formula & symmetry & case & functional & remark & ΔE$_{f}$ [eV] \\
\hline
PbSnS$_{2}$ & No. 12 & neutral S vacancy (V$_\text{S}$) (site 4 of 4), 48-atom cell, from the pure elements & optB88-vdW & doubtful: it includes the strain energy of another functional's geometry & 2.66 \\
RbAu$_{3}$Si & No. 146 & neutral Au vacancy (V$_\text{Au}$), 35-atom cell, from the pure elements & r2SCAN+SOC & doubtful: it includes the strain energy of another functional's geometry & 0.20 \\
YFe$_{2}$BSi & No. 107 & neutral Fe vacancy (V$_\text{Fe}$), 25-atom cell, from the pure elements & PBEsol & doubtful: it relaxed to a cell whose proportions differ from the given one's by over 8% & 2.20 \\
Sr$_{3}$Ca$_{2}$Sb$_{3}$ & No. 193 & neutral Sb vacancy (V$_\text{Sb}$), 32-atom cell, from the pure elements & PBEsol & - & 3.19 \\
TiSn$_{3}$S$_{6}$Se$_{2}$ & No. 164 & neutral Se vacancy (V$_\text{Se}$), 36-atom cell, from the pure elements & optB88-vdW & doubtful: it includes the strain energy of another functional's geometry & 0.85 \\
MgCd$_{2}$Zn$_{3}$O$_{6}$ & No. 6 & neutral Zn-on-Cd antisite defect (Zn$_\text{Cd}$) (site 1 of 2), 24-atom cell, from the pure elements & HSE06 & doubtful: it includes the strain energy of another functional's geometry & -1.22 \\
ordered ZrS$_{0.4}$Se$_{1.6}$ & No. 12 & neutral S vacancy (V$_\text{S}$), 30-atom cell, from the pure elements & HSE06+D3(BJ) & doubtful: it includes the strain energy of another functional's geometry & 4.43 \\
MgLaRh$_{4}$ & No. 216 & neutral Rh vacancy (V$_\text{Rh}$), 24-atom cell, from the pure elements & PET-OMAD-S (machine-learned potential) & - & 1.13 \\
La$_{2}$YSb$_{2}$ & No. 127 & neutral La vacancy (V$_\text{La}$), 30-atom cell, from the pure elements & r2SCAN & - & 2.13 \\
NaSO$_{2}$Br & No. 11 & neutral S-on-Br antisite defect (S$_\text{Br}$), 30-atom cell, from the pure elements & MS-B86bl & doubtful: it includes the strain energy of another functional's geometry & 1.58 \\
Hf$_{4}$ZrC$_{2}$N$_{3}$ & No. 107 & neutral Zr vacancy (V$_\text{Zr}$), 50-atom cell, from the pure elements & PET-OMat-S (machine-learned potential) & - & 5.94 \\
Ca$_{2}$Ni$_{4}$InSi$_{3}$ & No. 115 & neutral Ca vacancy (V$_\text{Ca}$), 30-atom cell, from the pure elements & HSE06 & doubtful: it includes the strain energy of another functional's geometry & 3.45 \\